Calculations on Ti2TaZn (P4/mmm) with DFT (r2SCAN) yield a states at the Fermi level per eV per atom of its element (Ti 3d) of 0.82, a states at the Fermi level per eV per atom of its element (Ta 5d) of 0.59 and a states at the Fermi level per eV per atom of its element (Zn 3d) of 0.017.

Calculations on SrPd2Ga5 (Immm) with DFT (r2SCAN) yield a states at the Fermi level per eV per atom of its element (Sr 4d) of 0.23, a states at the Fermi level per eV per atom of its element (Pd 4d) of 0.16, a states at the Fermi level per eV per atom of its element (Ga 4s) of 0.043 and a states at the Fermi level per eV per atom of its element (Ga 4p) of 0.25.

With DFT (r2SCAN), we obtain for ZrTiC (C2/m) a states at the Fermi level per eV per atom of its element (Zr 4d) of 0.72, a states at the Fermi level per eV per atom of its element (Ti 3d) of 1.00 and a states at the Fermi level per eV per atom of its element (C 2p) of 0.069.

With DFT (r2SCAN), we obtain for Hf3Mn2In (P4/mmm) a states at the Fermi level per eV per atom of its element (Hf 5d) of 0.28, a states at the Fermi level per eV per atom of its element (Mn 3d) of 0.34, a states at the Fermi level per eV per atom of its element (In 5s) of 0.008 and a states at the Fermi level per eV per atom of its element (In 5p) of 0.21.